Computed values

HSE06 (partly with r2SCAN force constants) + T-matrix and Boltzmann transport predicts that Zr(Si) in 4H-silicon carbide (polytype 4H, quasicubic silicon lattice site, 1×10^20 charge-neutral defects per cm³) (remark: the same calculation in r2SCAN missed its lab check; from a small supercell, whose images affect the defect strongly) has a mean inverse phonon lifetime at 2 THz from the defect mass difference alone of 0.43 ns⁻¹, a mean inverse phonon lifetime at 3 THz from the defect mass difference alone of 2.9 ns⁻¹, a mean inverse phonon lifetime at 4 THz from the defect mass difference alone of 15 ns⁻¹, a mean inverse phonon lifetime at 6 THz from the defect mass difference alone of 280 ns⁻¹, a mean inverse phonon lifetime at 8 THz from the defect mass difference alone of 95 ns⁻¹ and a mean inverse phonon lifetime at 12 THz from the defect mass difference alone of 59 ns⁻¹. HSE06 (partly with r2SCAN force constants) + T-matrix and Boltzmann transport predicts that As(Al) in wurtzite aluminum nitride (P63mc, No. 186) (neutral, defect concentration 1 × 10²⁰ cm⁻³) (remark: the same calculation in r2SCAN missed its lab check) has a mean inverse phonon lifetime at 2 THz from the defect mass difference alone of 0.44 ns⁻¹, a mean inverse phonon lifetime at 3 THz from the defect mass difference alone of 3.0 ns⁻¹, a mean inverse phonon lifetime at 4 THz from the defect mass difference alone of 15 ns⁻¹, a mean inverse phonon lifetime at 6 THz from the defect mass difference alone of 170 ns⁻¹, a mean inverse phonon lifetime at 8 THz from the defect mass difference alone of 60 ns⁻¹ and a mean inverse phonon lifetime at 12 THz from the defect mass difference alone of 56 ns⁻¹. HSE06 (partly with r2SCAN force constants) + T-matrix and Boltzmann transport predicts that C on O's site in alpha-Ga2O3 (R-3c) (charge +4, C relaxed off the site, like an interstitial beside a vacancy, no free-carrier scattering, 1e20 defects/cm³) (remark: the same calculation in r2SCAN missed its lab check on dopants that give free carriers) has a mean inverse phonon lifetime at 1.5 THz from the defect mass difference alone of 0.00070 ns⁻¹, a mean inverse phonon lifetime at 2 THz from the defect mass difference alone of 0.0021 ns⁻¹, a mean inverse phonon lifetime at 3 THz from the defect mass difference alone of 0.0091 ns⁻¹, a mean inverse phonon lifetime at 4 THz from the defect mass difference alone of 0.020 ns⁻¹, a mean inverse phonon lifetime at 6 THz from the defect mass difference alone of 0.016 ns⁻¹ and a mean inverse phonon lifetime at 8 THz from the defect mass difference alone of 0.37 ns⁻¹. r2SCAN + T-matrix and Boltzmann transport predicts that N(C) in carbon (C) (Fd-3m, No. 227) (-1 charge state, 1 × 10²⁰ defects per cm³, excluding phonon scattering by free carriers) (remark: this method missed its lab check on dopants that give free carriers) has a mean inverse phonon lifetime at 4 THz from the defect mass difference alone of 0.0012 ns⁻¹, a mean inverse phonon lifetime at 6 THz from the defect mass difference alone of 0.0063 ns⁻¹, a mean inverse phonon lifetime at 8 THz from the defect mass difference alone of 0.022 ns⁻¹, a mean inverse phonon lifetime at 12 THz from the defect mass difference alone of 0.14 ns⁻¹, a mean inverse phonon lifetime at 16 THz from the defect mass difference alone of 0.82 ns⁻¹ and a mean inverse phonon lifetime at 24 THz from the defect mass difference alone of 2.8 ns⁻¹. r2SCAN + T-matrix and Boltzmann transport gives K(In) in c-indium oxide (In position of site symmetry S6, defect charge -2, defect density 1E20/cm³, electron-phonon scattering not included) (remark: this method missed its lab check on dopants that give free carriers; rough, as an atom is too loosely held to be harmonic) a mean inverse phonon lifetime at 0.5 THz from the defect mass difference alone of 0.0067 ns⁻¹, a mean inverse phonon lifetime at 1 THz from the defect mass difference alone of 0.10 ns⁻¹, a mean inverse phonon lifetime at 1.5 THz from the defect mass difference alone of 0.49 ns⁻¹, a mean inverse phonon lifetime at 2 THz from the defect mass difference alone of 1.6 ns⁻¹, a mean inverse phonon lifetime at 3 THz from the defect mass difference alone of 14 ns⁻¹ and a mean inverse phonon lifetime at 4 THz from the defect mass difference alone of 27 ns⁻¹. r2SCAN + T-matrix and Boltzmann transport predicts that N on Sb's site in AlSb (F-43m) (neutral, 1e20 defects/cm³) (remark: this method missed its lab check) has a mean inverse phonon lifetime at 0.5 THz from the defect mass difference alone of 0.050 ns⁻¹, a mean inverse phonon lifetime at 1 THz from the defect mass difference alone of 0.79 ns⁻¹, a mean inverse phonon lifetime at 1.5 THz from the defect mass difference alone of 4.6 ns⁻¹, a mean inverse phonon lifetime at 2 THz from the defect mass difference alone of 17 ns⁻¹ and a mean inverse phonon lifetime at 3 THz from the defect mass difference alone of 78 ns⁻¹. PBEsol (partly with r2SCAN force constants) + T-matrix and Boltzmann transport gives Zn(Ga) in hexagonal gallium nitride (-1 charge state, 1 × 10²⁰ defects per cm³, excluding phonon scattering by free carriers) (remark: the same calculation in r2SCAN missed its lab check on dopants that give free carriers) a mean inverse phonon lifetime at 1 THz from the defect mass difference alone of 0.00019 ns⁻¹, a mean inverse phonon lifetime at 1.5 THz from the defect mass difference alone of 0.0010 ns⁻¹, a mean inverse phonon lifetime at 2 THz from the defect mass difference alone of 0.0034 ns⁻¹, a mean inverse phonon lifetime at 3 THz from the defect mass difference alone of 0.021 ns⁻¹, a mean inverse phonon lifetime at 4 THz from the defect mass difference alone of 0.13 ns⁻¹ and a mean inverse phonon lifetime at 6 THz from the defect mass difference alone of 0.57 ns⁻¹. r2SCAN + T-matrix and Boltzmann transport predicts that Mn on Ge's site in zinc-blende GeSi (F-43m) (ordered model, neutral, 3 unpaired electrons, 1e20 defects/cm³) (remark: this method missed its lab check; leaves out scattering by the defect's spin or reorientation; rough, as its electronic state depends on the k-points; the real, disordered material conducts heat much less well) has a mean inverse phonon lifetime at 0.5 THz from the defect mass difference alone of 0.00057 ns⁻¹, a mean inverse phonon lifetime at 1 THz from the defect mass difference alone of 0.0096 ns⁻¹, a mean inverse phonon lifetime at 1.5 THz from the defect mass difference alone of 0.055 ns⁻¹, a mean inverse phonon lifetime at 2 THz from the defect mass difference alone of 0.22 ns⁻¹, a mean inverse phonon lifetime at 3 THz from the defect mass difference alone of 2.9 ns⁻¹ and a mean inverse phonon lifetime at 4 THz from the defect mass difference alone of 7.5 ns⁻¹. r2SCAN + T-matrix and Boltzmann transport gives Pt(In) in cubic indium phosphide (F-43m, No. 216) (-1 charge state, 1 × 10²⁰ defects per cm³, excluding phonon scattering by free carriers) (remark: this method missed its lab check on dopants that give free carriers; rough, as its electronic state depends on the k-points) a mean inverse phonon lifetime at 0.5 THz from the defect mass difference alone of 0.028 ns⁻¹, a mean inverse phonon lifetime at 1 THz from the defect mass difference alone of 0.86 ns⁻¹, a mean inverse phonon lifetime at 1.5 THz from the defect mass difference alone of 23 ns⁻¹, a mean inverse phonon lifetime at 2 THz from the defect mass difference alone of 23 ns⁻¹ and a mean inverse phonon lifetime at 3 THz from the defect mass difference alone of 13 ns⁻¹. PBEsol (partly with r2SCAN force constants) + T-matrix and Boltzmann transport predicts that vanadium on the Zn site in wurtzite zinc oxide (+3 charge state, 1 × 10²⁰ defects per cm³, excluding phonon scattering by free carriers) (remark: the same calculation in r2SCAN missed its lab check on dopants that give free carriers; the longest shear waves are probably too slow) has a mean inverse phonon lifetime at 0.5 THz from the defect mass difference alone of 0.00061 ns⁻¹ and a mean inverse phonon lifetime at 1 THz from the defect mass difference alone of 0.0093 ns⁻¹. HSE06 (partly with r2SCAN force constants) + T-matrix and Boltzmann transport predicts that O(As) in c-boron arsenide (Q = -1 e, N_unpaired = 2, off-site relaxation of O, free-carrier scattering omitted, N_defect = 1 x 10^20 cm^-3) (remark: the same calculation in r2SCAN missed its lab check on dopants that give free carriers; leaves out scattering by the defect's spin or reorientation; from a small supercell, whose images affect the defect strongly) has a mean inverse phonon lifetime at 1.5 THz from the defect mass difference alone of 0.12 ns⁻¹, a mean inverse phonon lifetime at 2 THz from the defect mass difference alone of 0.38 ns⁻¹, a mean inverse phonon lifetime at 3 THz from the defect mass difference alone of 1.8 ns⁻¹, a mean inverse phonon lifetime at 4 THz from the defect mass difference alone of 6.1 ns⁻¹, a mean inverse phonon lifetime at 6 THz from the defect mass difference alone of 35 ns⁻¹ and a mean inverse phonon lifetime at 8 THz from the defect mass difference alone of 64 ns⁻¹. PBEsol (partly with r2SCAN force constants) + T-matrix and Boltzmann transport gives Mg(Al) in α-alumina (R-3c, No. 167) (-1 charge state, 1 × 10²⁰ defects per cm³, excluding phonon scattering by free carriers) (remark: the same calculation in r2SCAN missed its lab check on dopants that give free carriers) a mean inverse phonon lifetime at 2 THz from the defect mass difference alone of 0.00079 ns⁻¹, a mean inverse phonon lifetime at 3 THz from the defect mass difference alone of 0.0043 ns⁻¹, a mean inverse phonon lifetime at 4 THz from the defect mass difference alone of 0.015 ns⁻¹, a mean inverse phonon lifetime at 6 THz from the defect mass difference alone of 0.12 ns⁻¹, a mean inverse phonon lifetime at 8 THz from the defect mass difference alone of 0.70 ns⁻¹ and a mean inverse phonon lifetime at 12 THz from the defect mass difference alone of 1.3 ns⁻¹. HSE06 (partly with r2SCAN force constants) + T-matrix and Boltzmann transport gives Zr(Ge) in germanium-I (1 x 10^20 uncharged defects per cm³, zirconium relaxed away from the ideal site) (remark: the same calculation in r2SCAN missed its lab check; from a small supercell, whose images affect the defect strongly) a mean inverse phonon lifetime at 0.5 THz from the defect mass difference alone of 0.00070 ns⁻¹, a mean inverse phonon lifetime at 1 THz from the defect mass difference alone of 0.013 ns⁻¹, a mean inverse phonon lifetime at 1.5 THz from the defect mass difference alone of 0.098 ns⁻¹, a mean inverse phonon lifetime at 2 THz from the defect mass difference alone of 0.91 ns⁻¹, a mean inverse phonon lifetime at 3 THz from the defect mass difference alone of 1.9 ns⁻¹ and a mean inverse phonon lifetime at 4 THz from the defect mass difference alone of 0.88 ns⁻¹. PBEsol (partly with r2SCAN force constants) + T-matrix and Boltzmann transport predicts that Ge(B) in c-boron nitride (+1 charge state, 1 × 10²⁰ defects per cm³, excluding phonon scattering by free carriers) (remark: the same calculation in r2SCAN missed its lab check on dopants that give free carriers; from a small supercell, whose images affect the defect strongly) has a mean inverse phonon lifetime at 3 THz from the defect mass difference alone of 0.73 ns⁻¹, a mean inverse phonon lifetime at 4 THz from the defect mass difference alone of 3.0 ns⁻¹, a mean inverse phonon lifetime at 6 THz from the defect mass difference alone of 39 ns⁻¹, a mean inverse phonon lifetime at 8 THz from the defect mass difference alone of 460 ns⁻¹, a mean inverse phonon lifetime at 12 THz from the defect mass difference alone of 98 ns⁻¹ and a mean inverse phonon lifetime at 16 THz from the defect mass difference alone of 66 ns⁻¹. HSE06 (partly with r2SCAN force constants) + T-matrix and Boltzmann transport gives Ge(P) in zinc blende gallium phosphide (F-43m, No. 216) (-1 charge state, 1 × 10²⁰ defects per cm³, excluding phonon scattering by free carriers) (remark: the same calculation in r2SCAN missed its lab check on dopants that give free carriers) a mean inverse phonon lifetime at 0.5 THz from the defect mass difference alone of 0.0032 ns⁻¹, a mean inverse phonon lifetime at 1 THz from the defect mass difference alone of 0.058 ns⁻¹, a mean inverse phonon lifetime at 1.5 THz from the defect mass difference alone of 0.38 ns⁻¹, a mean inverse phonon lifetime at 2 THz from the defect mass difference alone of 1.9 ns⁻¹ and a mean inverse phonon lifetime at 3 THz from the defect mass difference alone of 14 ns⁻¹. PBEsol (partly with r2SCAN force constants) + T-matrix and Boltzmann transport gives H(P) in zinc blende aluminum phosphide (F-43m, No. 216) (q = 0, H displaced into an interstitial–vacancy-like geometry, n_def = 1 × 10²⁰ cm⁻³) (remark: the same calculation in r2SCAN missed its lab check) a mean inverse phonon lifetime at 1 THz from the defect mass difference alone of 0.048 ns⁻¹, a mean inverse phonon lifetime at 1.5 THz from the defect mass difference alone of 0.25 ns⁻¹, a mean inverse phonon lifetime at 2 THz from the defect mass difference alone of 0.83 ns⁻¹, a mean inverse phonon lifetime at 3 THz from the defect mass difference alone of 5.8 ns⁻¹, a mean inverse phonon lifetime at 4 THz from the defect mass difference alone of 23 ns⁻¹ and a mean inverse phonon lifetime at 6 THz from the defect mass difference alone of 86 ns⁻¹.